1. Y4ZnAl, (101) film, about 10 Å thick, with Lu for the outermost Y: MS-PBEl density of states within about 0.2 eV of the Fermi level 1.065 states/eV per atom
2. Hf4ZrCo5 [P4/mmm]: DFT (r2SCAN) (remark: doubtful) density of states within about 0.2 eV of the Fermi level 0.460 states/eV per atom, shear modulus (Hill average) 80.07 GPa, Young's modulus (Hill average) 203.2 GPa, elastic constant C11 256.8 GPa, elastic constant C12 91.78 GPa, elastic constant C13 89.25 GPa
3. CuRh₈(100) [I4/mmm], 8.0 Å thick: BLYP density of states within about 0.2 eV of the Fermi level 1.739 states/eV per atom
4. Al₂Ru₃Ti(010) [Cmmm], 19.0 Å thick: hybrid DFT (HSE06) density of states within about 0.2 eV of the Fermi level 0.416 states/eV per atom
5. WAl [Fd-3m]: DFT (r2SCAN) density of states within about 0.2 eV of the Fermi level 0.190 states/eV per atom, mean Fermi velocity 4.495 10⁵ m/s
6. Cr₅Ir(110) [P4/mmm], 6.0 Å thick: optB88-vdW (remark: doubtful) density of states within about 0.2 eV of the Fermi level 1.163 states/eV per atom, spin polarisation near the Fermi level 18.06 %, largest spin moment on one atom 1.915 μB
7. Ti4MoBi [C2/m], (110) surface, 12.9 Å film: hybrid DFT (HSE06) density of states within about 0.2 eV of the Fermi level 0.504 states/eV per atom
8. N₃Ta₂W(112̄0) [P6̄m2], 8.7 Å thick: hybrid DFT (HSE06) density of states within about 0.2 eV of the Fermi level 0.273 states/eV per atom